AgCuS (silver copper sulfide) [Fddd]
functional: r2SCAN meta-GGA
electric field gradient (EFG) Vzz at silver nuclei: -3.24 ×10²¹ V/m²
Ag quadrupolar asymmetry parameter ηQ: 0.40
electric field gradient (EFG) Vzz at copper nuclei: -8.52 ×10²¹ V/m²
Cu quadrupolar asymmetry parameter ηQ: 0.15
unsigned quadrupole coupling constant (QCC) of Cu: 45.3 MHz
frequency of the uppermost Cu NQR line: 22.8 MHz

CsPuSiS4 [P-1]
functional: r²SCAN+rVV10
magnitude of the spin contribution to the plutonium magnetic moment in the presence of SOC: 4.59 Bohr magnetons
total spin magnetization with SOC: 4.85 μB per formula unit

Rh5IrAl6 [Cmmm]
functional: r2SCAN meta-GGA
ħω_p: 4.72 eV
Fermi velocity vF (rms): 6.80 ×10⁵ m/s
λ × ρ0: 18.2 ×10⁻¹⁶ Ω m²
plasma frequency along the direction where it is lowest: 4.61 eV
maximum Drude plasma frequency: 4.80 eV
ρ0λ along the best axis: 17.5 ×10⁻¹⁶ Ω m²

Ba6Nd2Ti4O17 [P6_3/mmc]
functional: r2SCAN meta-GGA
dNN(Ti–O): 1.77 Å
dNN(Nd–O): 2.30 Å
dNN(Ba–O): 2.48 Å

NaZnCl3 [C2/c]
functional: r²SCAN+rVV10
dNN(Zn–Cl): 2.22 Å
dNN(Na–Cl): 2.72 Å

cubic Laves phase NpIr2
functional: r2SCAN meta-GGA
magnetization M: 1.19 μ_B/atom

Rb2KGa3F12 [R-3m]
functional: r2SCAN meta-GGA
unsigned quadrupole coupling constant (QCC) of K: 3.41 MHz
frequency of the uppermost K NQR line: 1.70 MHz
electric field gradient (EFG) Vzz at gallium nuclei: -9.98 ×10²¹ V/m²
Ga quadrupolar asymmetry parameter ηQ: 0.04
unsigned quadrupole coupling constant (QCC) of Ga: 41.3 MHz
frequency of the uppermost Ga NQR line: 20.6 MHz

Fe(SO4)F (iron fluorosulfate) [C2/c]
functional: r²SCAN + spin-orbit coupling
magnetic anisotropy constant K: 0.025 MJ/m³
E_MAE: 0.013 meV per magnetic atom